Calculated properties

Q: What does PET-OMAD-S+D3(BJ) (machine-learned potential) give for InGa2Al3As6 (space group P3m1) (+3% biaxial strain in the (0001) plane) (remark: without LO-TO splitting)?
A: The highest Γ-point phonon frequency is 362 cm^-1.

Task: estimate the r²SCAN+D3(BJ)-ATM result for BaZnBO3F (space group P-6) (+3% biaxial strain in the (11-20) plane).
Answer: ΔE vs. the undeformed cell 10.15 meV atom⁻¹ and mean in-plane stress σ_∥ (positive = tensile) 3.841 GPa